Simulation summary

Compound & Space group & Method & Remark & Energy of mixing from In6As5P and Al6As5P in the Cm structure [meV/atom] \\
\hline
Al4In2As5P & No. 8 & HSE06 & doubtful: it includes the strain energy of another functional's geometry & 4.895 \\
Al5InAs5P & No. 8 & PBEsol & doubtful: it includes the strain energy of another functional's geometry & 5.086 \\